BiCoTeO6 in P-31c | r2SCAN+U | calculated VBM–CBM gap 2.37 eV
monoclinic Cs2KTlF6 in C2/m, monoclinic | r²SCAN | mean atomic volume 20.7 Å³/atom
monoclinic LaAgSnTe3 in P21/m, monoclinic | r2SCAN+rVV10 | energy spacing of the two uppermost valence bands 0.35 eV
Pb6Bi2Po2S7 in R-3m | r2SCAN+rVV10 | Pb 6s PDOS per atom integrated over occupied states 1.9 | occupied Pb 6s band centre relative to the VBM -7.38 eV | Pb 6p PDOS per atom integrated over occupied states 1.5 | Bi 6s PDOS per atom integrated over occupied states 2.0 | occupied Bi 6s band centre relative to the VBM -10.57 eV | Bi 6p PDOS per atom integrated over occupied states 2.5
orthorhombic Sc2Ir3Si5 in Ibam, orthorhombic | r²SCAN | real part of the dielectric constant at a wavelength of 633 nm 7.1 | Im(ε) at 633 nm 15
monoclinic Mg2Pt2Al3 in C2/m, monoclinic | r²SCAN | absorptive part of the interband relative permittivity at 3 eV 12 | absorptive part of the interband relative permittivity at 5 eV 5.4
orthorhombic Rb2Se in Pnma, orthorhombic | r2SCAN+rVV10 | energy spacing of the two uppermost valence bands 0.00 eV
monoclinic Au2InSb in Pm, monoclinic | r²SCAN | absorptive part of the interband relative permittivity at 0.5 eV 76 | absorptive part of the interband relative permittivity at 0.75 eV 74 | absorptive part of the interband relative permittivity at 1 eV 62 | absorptive part of the interband relative permittivity at 1.25 eV 44 | absorptive part of the interband relative permittivity at 1.5 eV 42 | absorptive part of the interband relative permittivity at 2 eV 19
orthorhombic Sc2InPuO8 in Cmmm, orthorhombic | r2SCAN+U | shortest Pu–O distance 1.97 angstrom | shortest Sc–O distance 2.02 angstrom | shortest In–O distance 2.06 angstrom
tetragonal FeCo2AlC in P4/mmm, tetragonal | r²SCAN | main component V_zz of the EFG tensor at Al 0.25 ×10²¹ V/m² | aluminum electric field gradient (EFG) asymmetry parameter 0.34 | magnitude of the Al quadrupole coupling constant 0.900 MHz | frequency of the uppermost Al NQR line 0.264 MHz | main component V_zz of the EFG tensor at C -0.06 ×10²¹ V/m² | carbon electric field gradient (EFG) asymmetry parameter 0.31
monoclinic Cu2AuZn2 in C2/m, monoclinic | r²SCAN | absorptive part of the interband relative permittivity at 3 eV 10 | absorptive part of the interband relative permittivity at 5 eV 5.1
Zr2AlC MAX phase in P63/mmc | r²SCAN | main component V_zz of the EFG tensor at Zr 4.01 ×10²¹ V/m² | zirconium electric field gradient (EFG) asymmetry parameter 0.00 | magnitude of the Zr quadrupole coupling constant 17.0 MHz | frequency of the uppermost Zr NQR line 5.11 MHz | main component V_zz of the EFG tensor at Al -5.38 ×10²¹ V/m² | aluminum electric field gradient (EFG) asymmetry parameter 0.00
tetragonal CrPd9Bi2 in P4/mmm, tetragonal | r²SCAN | magnetic moment per atom 0.00 μB per atom
tetragonal YZr2Pd9 in P4/mmm, tetragonal | r²SCAN | small-sphere absorption in water over the 400–700 nm range 7.8 μm²/μm³ | small-sphere absorption in water over the 700–1350 nm range 1.3 μm²/μm³
orthorhombic MnPtCr2O8 in Cmmm, orthorhombic | r2SCAN+U | absorptive part of the interband relative permittivity at 0.5 eV 22 | absorptive part of the interband relative permittivity at 0.75 eV 11 | absorptive part of the interband relative permittivity at 1 eV 8.3 | absorptive part of the interband relative permittivity at 1.25 eV 3.2 | absorptive part of the interband relative permittivity at 1.5 eV 2.5 | absorptive part of the interband relative permittivity at 2 eV 2.1
tetragonal La3Cu4Sb4O2 in I4/mmm, tetragonal | r²SCAN | reflectance (λ = 450 nm) 46 % | reflectance (λ = 550 nm) 47 % | reflectance (λ = 633 nm) 50 % | reflectance (λ = 650 nm) 49 %